Computed values

Crystal  Symmetry  System  Functional  Remark  Result
carbon  Fd-3m, #227  Ti substituting for C at the Lomer dislocation, Burgers vector 1/2⟨110⟩, line along ⟨110⟩, glide plane (001), core structure: 5/7 ring, one defect per 10.1 Å of line  HSE06 on r²SCAN geometries  not checked against measurements; the crystal between the cell's cores is strongly sheared  ground-state charge of the core-segregated defect with E_F at the middle of the band gap 0.00 e; lowest-formation-energy charge state in the bulk crystal, E_F at midgap 0.00 e; (0/-1) transition level above the bulk valence band maximum for the defect at the dislocation core 2.97 eV; (-1/-2) transition level above the bulk valence band maximum for the defect at the dislocation core 4.00 eV; ε(0/-1) − E_VBM in the bulk 4.20 eV
amorphous SiO₂ containing one OH for every six silicon atoms (simulated as Si₃₆O₇₅H₆)  -  reaction Si-OH + H2S → Si-SH + H2O of one molecule with one Si-OH bond, at the bond giving the lowest saddle point located  r²SCAN+rVV10  barely checked against measurements; the glass is a bond-switching model; probably about 0.2 eV too low, to judge by coupled cluster on molecules  activation energy relative to the molecule's lowest-energy state next to the bond 1.66 eV